Calculated properties

the gas-phase dissociation LaH(OEt)2⁺ (rearranged) → La(OEt)2 + H⁺ by ωB97M-V//ωB97X-D3(BJ) (remark: not checked against measurements) → 0 K dissociation energy 9.49 eV